{"compound": "fluorinated bixbyite Y2O3(111), with 9.3 F per nm²", "system": "etch step *YF3 + HF(g) → *YF3-F + H (on 1 O), where F is shared with Y (HF splitting its H-F bond), 1.94 nm² cell", "method": "r2SCAN+rVV10", "remark": "the surface has many forms, and lower ones may exist; charges from the smooth valence density", "total Bader charge of the gas-derived atoms at the transition state [e]": -0.06, "total QTAIM charge of the gas-derived atoms with the reaction products adsorbed [e]": -0.15}
{"compound": "fluorinated monoclinic ZrO2(-111), with 18.0 F per nm²", "system": "etch step HBr(g) → Br (on 1 Zr) + H (on 1 O), with the surface's Zr-F and Zr-F formed, and O-Zr and Zr-F parted (HBr splitting its H-Br bond, starting over Zr and O), 1.33 nm² cell", "method": "r2SCAN+rVV10", "remark": "the surface is metastable, as it has a lower form; charges from the smooth valence density", "total QTAIM charge of the gas-derived atoms with the reaction products adsorbed [e]": 0.15}
{"compound": "4H-SiC(000-1), with one H on each top C atom", "system": "etch step H2O2(g) → H2O (near the surface, with no covalent bond to it) + O (on the site's neighbour Si and a further C), with the surface's Si-C parted (the first reaction of H2O2 near the C-Si back bond of (*Si)3CH), 0.98 nm² cell", "method": "r2SCAN+rVV10", "remark": "a structure isn't fully relaxed; on the hexagonally stacked one of this polytype's two terraces; charges from the smooth valence density", "total Bader charge of the gas-derived atoms at the transition state [e]": -0.72}
{"compound": "clean amorphous Al2O3 surface", "system": "etch step *AlCl + HCl(g) → *AlCl-Cl + H (on 1 Cl) (HCl splitting its H-Cl bond; once the site has reacted with 1 HCl), r(Al–O) 1.71, 1.79 and 1.82 Å, r(Al–Cl) 2.11 Å in the initial state, 1.11 nm² cell", "method": "r2SCAN+rVV10", "remark": "one patch of a glass that a learned potential made; charges from the smooth valence density", "total Bader charge of the gas-derived atoms at the transition state [e]": -0.11}
{"compound": "β-Si3N4(10-10) surface without terminating groups", "system": "etch step COF2(g) → COF (on 1 N) + F (on 1 Si) (COF2 breaking its C-F bond), 1.32 nm² slab model", "method": "r2SCAN+rVV10", "remark": "charges from the smooth valence density", "total Bader charge of the gas-derived atoms at the transition state [e]": -0.08, "total QTAIM charge of the gas-derived atoms with the reaction products adsorbed [e]": -0.50}